Calculated properties

Compound; Space group; System; Theory; Remark; Fermi-contact hyperfine coupling a for silicon-29 [MHz]; A_dip(²⁹Si) (A∥ = A_iso + 2A_dip) [MHz]
diamond cubic Si; Fd-3m; As on Si's site next to Zn on Si's site, charge +1, spin 1, about C3v symmetry, nucleus: Si with 4 Si at 2.35 to 2.36 Å, 5.95 Å from the atom with the most spin, mean of 3 alike; DD-PBE0 on HSE06 geometries; "the ground state is unsure; probably depends on the cell's size; the isotropic part lacks core polarization"; -2.61; -1.67
3C-silicon carbide; -; N–vacancy defect pair (N_C–V_C), 3C polytype, charge 0, spin 1/2, about Cs symmetry, nucleus: Si with 2 C at 2.01 to 2.02 Å and 3 Si at 2.37 to 2.64 Å, 2.63 Å from the atom with the most spin; r2SCAN on HSE06 geometries; the isotropic part lacks core polarization; 84.1; -8.27